Simulation summary

Crystal  Symmetry  Theory  Result
cubic perovskite AgMgF3  Pm-3m, #221  r²SCAN shifted to the HSE06 gap  direct absorption edge (α = 10 μm⁻¹) 6.52 eV; direct-transition absorption coefficient α(589 nm) 0.00 per μm; ideal solar cell efficiency for a 0.5 μm thick absorber with direct absorption only 0.0 %
Cs4SrPb3F12  Im-3m  r²SCAN shifted to the HSE06 gap  direct absorption edge (α = 10 μm⁻¹) 5.08 eV; direct-transition absorption coefficient α(589 nm) 0.00 per μm; ideal solar cell efficiency for a 0.5 μm thick absorber with direct absorption only 0.0 %
As1 Br6 Cs2 Na1  Fm-3m, #225  r²SCAN+rVV10 shifted to the HSE06 gap  direct absorption edge (α = 10 μm⁻¹) 3.56 eV; direct-transition absorption coefficient α(589 nm) 0.00 per μm; ideal solar cell efficiency for a 0.5 μm thick absorber with direct absorption only 1.4 %
potassium hexafluoromolybdate(III)  Fm-3m, #225  r²SCAN+U shifted to the HSE06 gap  direct absorption edge (α = 10 μm⁻¹) 7.95 eV; direct-transition absorption coefficient α(589 nm) 0.00 per μm; ideal solar cell efficiency for a 0.5 μm thick absorber with direct absorption only 0.0 %
O6 Pu1 Rb2 Y1  Fm-3m, #225  r²SCAN shifted to the HSE06 gap  direct absorption edge (α = 10 μm⁻¹) 3.13 eV; direct-transition absorption coefficient α(589 nm) 0.00 per μm; ideal solar cell efficiency for a 0.5 μm thick absorber with direct absorption only 3.3 %
Cl6 Fr2 K1 La1  Fm-3m, #225  r²SCAN+rVV10 shifted to the HSE06 gap  direct absorption edge (α = 10 μm⁻¹) 6.42 eV; direct-transition absorption coefficient α(589 nm) 0.00 per μm; ideal solar cell efficiency for a 0.5 μm thick absorber with direct absorption only 0.0 %
Br6 Lu1 Na1 Rb2  Fm-3m, #225  r²SCAN+rVV10 shifted to the HSE06 gap  direct absorption edge (α = 10 μm⁻¹) 5.87 eV; direct-transition absorption coefficient α(589 nm) 0.00 per μm; ideal solar cell efficiency for a 0.5 μm thick absorber with direct absorption only 0.0 %
Ba2 H6 Zn1  Fm-3m, #225  r²SCAN shifted to the HSE06 gap  direct absorption edge (α = 10 μm⁻¹) 3.67 eV; direct-transition absorption coefficient α(589 nm) 0.00 per μm; ideal solar cell efficiency for a 0.5 μm thick absorber with direct absorption only 5.9 %
As1 Cl1 O5 Rb6  F-43m, #216  r²SCAN+rVV10 shifted to the HSE06 gap  direct absorption edge (α = 10 μm⁻¹) 4.04 eV; direct-transition absorption coefficient α(589 nm) 0.00 per μm; ideal solar cell efficiency for a 0.5 μm thick absorber with direct absorption only 4.5 %
O24 P6 Sb1 V3  P1, #1  r²SCAN shifted to the HSE06 gap  direct absorption edge (α = 10 μm⁻¹) 1.85 eV; ideal solar cell efficiency for a 0.5 μm thick absorber with direct absorption only 20.6 %
C4H6ClCuN10  P2/c  r²SCAN+rVV10 shifted to the HSE06 gap  direct absorption edge (α = 10 μm⁻¹) 1.66 eV; ideal solar cell efficiency for a 0.5 μm thick absorber with direct absorption only 21.8 %
Fr3 H6 Rh1  Fm-3m, #225  r²SCAN shifted to the HSE06 gap  direct absorption edge (α = 10 μm⁻¹) 5.11 eV; direct-transition absorption coefficient α(589 nm) 0.00 per μm; ideal solar cell efficiency for a 0.5 μm thick absorber with direct absorption only 0.0 %
Cl6 Mn1 Rb2 Zn1  Fm-3m, #225  r²SCAN+U+rVV10 shifted to the HSE06 gap  direct absorption edge (α = 10 μm⁻¹) 5.11 eV; direct-transition absorption coefficient α(589 nm) 0.00 per μm; ideal solar cell efficiency for a 0.5 μm thick absorber with direct absorption only 0.0 %
Br6 K2 Li1 Sc1  Fm-3m, #225  r²SCAN+rVV10 shifted to the HSE06 gap  direct absorption edge (α = 10 μm⁻¹) 4.76 eV; direct-transition absorption coefficient α(589 nm) 0.00 per μm; ideal solar cell efficiency for a 0.5 μm thick absorber with direct absorption only 0.0 %
Ag1 Ce1 Fr2 I6  Fm-3m, #225  r²SCAN+U shifted to the HSE06 gap  direct absorption edge (α = 10 μm⁻¹) 5.50 eV; direct-transition absorption coefficient α(589 nm) 0.00 per μm; ideal solar cell efficiency for a 0.5 μm thick absorber with direct absorption only 0.0 %
Ag1 F6 Gd1 Rb2  Fm-3m, #225  r²SCAN shifted to the HSE06 gap  direct absorption edge (α = 10 μm⁻¹) 5.98 eV; direct-transition absorption coefficient α(589 nm) 0.00 per μm; ideal solar cell efficiency for a 0.5 μm thick absorber with direct absorption only 0.0 %
Ca1 Cr1 F6  Fm-3m, #225  r²SCAN+U shifted to the HSE06 gap  direct absorption edge (α = 10 μm⁻¹) 5.35 eV; direct-transition absorption coefficient α(589 nm) 0.00 per μm; ideal solar cell efficiency for a 0.5 μm thick absorber with direct absorption only 0.9 %
Ga8 O8 Pt1  Fm-3m, #225  r²SCAN shifted to the HSE06 gap  direct absorption edge (α = 10 μm⁻¹) 3.69 eV; direct-transition absorption coefficient α(589 nm) 0.00 per μm; ideal solar cell efficiency for a 0.5 μm thick absorber with direct absorption only 5.5 %
O6 Pt1 Ra2 Th1  Fm-3m, #225  r²SCAN shifted to the HSE06 gap  direct absorption edge (α = 10 μm⁻¹) 5.18 eV; direct-transition absorption coefficient α(589 nm) 0.00 per μm; ideal solar cell efficiency for a 0.5 μm thick absorber with direct absorption only 0.0 %
Ac2 Al1 Ga1 O6  Fm-3m, #225  r²SCAN shifted to the HSE06 gap  direct absorption edge (α = 10 μm⁻¹) 6.99 eV; direct-transition absorption coefficient α(589 nm) 0.00 per μm; ideal solar cell efficiency for a 0.5 μm thick absorber with direct absorption only 0.0 %
Am1 Br6 Cs2 K1  Fm-3m, #225  r²SCAN+rVV10 shifted to the HSE06 gap  direct absorption edge (α = 10 μm⁻¹) 5.45 eV; direct-transition absorption coefficient α(589 nm) 0.00 per μm; ideal solar cell efficiency for a 0.5 μm thick absorber with direct absorption only 2.6 %
Ba2 Ge1 O6 Zr1  Fm-3m, #225  r²SCAN shifted to the HSE06 gap  direct absorption edge (α = 10 μm⁻¹) 6.27 eV; direct-transition absorption coefficient α(589 nm) 0.00 per μm; ideal solar cell efficiency for a 0.5 μm thick absorber with direct absorption only 0.0 %
S4 Ta1 Tl3  I-43m, #217  r²SCAN shifted to the HSE06 gap with spin–orbit coupling  direct absorption edge (α = 10 μm⁻¹) 3.26 eV; direct-transition absorption coefficient α(589 nm) 0.00 per μm; ideal solar cell efficiency for a 0.5 μm thick absorber with direct absorption only 4.6 %
Rb3Ce3HfS8  R-3m  r²SCAN+rVV10 shifted to the HSE06 gap  direct absorption edge (α = 10 μm⁻¹) 5.13 eV; direct-transition absorption coefficient α(589 nm) 0.00 per μm
Fr2RbCmCl6  Fm-3m, #225  r²SCAN+rVV10 shifted to the HSE06 gap  direct absorption edge (α = 10 μm⁻¹) 6.19 eV; direct-transition absorption coefficient α(589 nm) 0.00 per μm; ideal solar cell efficiency for a 0.5 μm thick absorber with direct absorption only 0.0 %
F6 K2 Mo1 Na1  Fm-3m, #225  r²SCAN+U shifted to the HSE06 gap  direct absorption edge (α = 10 μm⁻¹) 8.34 eV; direct-transition absorption coefficient α(589 nm) 0.00 per μm; ideal solar cell efficiency for a 0.5 μm thick absorber with direct absorption only 0.0 %
Cd1 Cr4 Mg1 O8  F-43m, #216  r²SCAN+U shifted to the HSE06 gap  direct absorption edge (α = 10 μm⁻¹) 5.18 eV; direct-transition absorption coefficient α(589 nm) 0.00 per μm; ideal solar cell efficiency for a 0.5 μm thick absorber with direct absorption only 0.0 %
Br6 H8 P2 Re1  Fm-3m, #225  r²SCAN+rVV10 shifted to the HSE06 gap  direct absorption edge (α = 10 μm⁻¹) 3.14 eV; direct-transition absorption coefficient α(589 nm) 0.00 per μm; ideal solar cell efficiency for a 0.5 μm thick absorber with direct absorption only 2.1 %
F6 Fr2 K1 V1  R-3m, #166  r²SCAN+U shifted to the HSE06 gap  direct absorption edge (α = 10 μm⁻¹) 7.64 eV; direct-transition absorption coefficient α(589 nm) 0.00 per μm; ideal solar cell efficiency for a 0.5 μm thick absorber with direct absorption only 0.1 %
Cs2PbFeBr6  Immm  r²SCAN+U+rVV10 shifted to the HSE06 gap  direct absorption edge (α = 10 μm⁻¹) 3.75 eV; direct-transition absorption coefficient α(589 nm) 0.00 per μm; ideal solar cell efficiency for a 0.5 μm thick absorber with direct absorption only 1.7 %
lead hexafluorozirconate  Fm-3m, #225  r²SCAN shifted to the HSE06 gap  direct absorption edge (α = 10 μm⁻¹) 7.33 eV; direct-transition absorption coefficient α(589 nm) 0.00 per μm; ideal solar cell efficiency for a 0.5 μm thick absorber with direct absorption only 0.0 %
Cs2KCoF6  Immm  r²SCAN+U shifted to the HSE06 gap  direct absorption edge (α = 10 μm⁻¹) 5.26 eV; direct-transition absorption coefficient α(589 nm) 0.00 per μm; ideal solar cell efficiency for a 0.5 μm thick absorber with direct absorption only 0.0 %